Computed values

crystal & symmetry & case & theory & result \\
\hline
Be$_2$Ti$_4$C$_5$ & P$\bar{3}$m1, no. 164 & - & r2SCAN & r2SCAN resistivity of a square wire of width 8 nm at 300 K 35.8 μΩ-cm \\
GaLiGe$_2$Si$_5$As$_2$ & P1, no. 1 & - & HSE06 & calculated bandgap 1.24 eV \\
Ga$_3$InO$_6$ & Cm, no. 8 & (20$\bar{1}$)-oriented surface & r2SCAN & surface energy per unit area 0.99 J m-2 \\
Mo$_3$Zr$_3$SiC$_5$ & R3m, no. 160 & - & r2SCAN & formation enthalpy -0.58 eV/atom \\